Crystal	Symmetry	Method	Result
Mg5TaIr6	Immm	r2SCAN	density of states at the Fermi energy including spin-orbit interaction 0.34 per eV per atom; cohesive energy Ec including the spin-orbit interaction 5.04 eV per atom
Ag6Sn	R-3m	r2SCAN	density of states at the Fermi energy including spin-orbit interaction 0.26 per eV per atom
La3Y2Sn3	P63/mcm	r2SCAN	density of states at the Fermi energy including spin-orbit interaction 0.53 per eV per atom
V12Al3Sb	Pmmm	r2SCAN	density of states at the Fermi energy including spin-orbit interaction 1.22 per eV per atom
TlBaFe2Cl8	C2/m	r2SCAN+U+rVV10	density of states at the Fermi energy including spin-orbit interaction 0.71 per eV per atom
In3Sn2Bi2	Immm	r2SCAN+rVV10	density of states at the Fermi energy including spin-orbit interaction 0.54 per eV per atom
MoIrP	Pnma	r2SCAN	density of states at the Fermi energy including spin-orbit interaction 0.20 per eV per atom
Hf6BBi2	P-62m	r2SCAN	density of states at the Fermi energy including spin-orbit interaction 0.30 per eV per atom
La2YSn	P4/mmm	r2SCAN	density of states at the Fermi energy including spin-orbit interaction 1.03 per eV per atom
Ce4AmN5	I4/mmm	r2SCAN	density of states at the Fermi energy including spin-orbit interaction 0.89 per eV per atom
Ca8CdTl2	C2/m	r2SCAN	density of states at the Fermi energy including spin-orbit interaction 0.39 per eV per atom
LaPt2Al	Pnma	r2SCAN	density of states at the Fermi energy including spin-orbit interaction 0.57 per eV per atom; cohesive energy Ec including the spin-orbit interaction 5.63 eV per atom
Sr2Ag2Au	C2/m	r2SCAN	density of states at the Fermi energy including spin-orbit interaction 0.44 per eV per atom
Sc3Hf4TiN8	R-3m	r2SCAN	density of states at the Fermi energy including spin-orbit interaction 0.26 per eV per atom; cohesive energy Ec including the spin-orbit interaction 6.99 eV per atom
TiPd15Sn4	P4/mmm	r2SCAN	density of states at the Fermi energy including spin-orbit interaction 0.20 per eV per atom
K2Na3Pb	R-3m	r2SCAN	density of states at the Fermi energy including spin-orbit interaction 0.48 per eV per atom